Simulation summary

## TiO₂:Al (rutile, 2 Al_Ti + 1 V_O in 16 f.u.), lowest arrangement found, (001) film at -1% biaxial strain, space group Fmm2, the ideal rutile cell's axes a ≤ b
PBEsol on r2SCAN+rVV10 geometries results
remark: not checked against measurements; the rutile cell can't hold a distortion that may lower it
mean Born effective charge of O along a: -2.77 e
mean Born effective charge of O along b: -2.77 e
mean Born effective charge of O along c: -3.43 e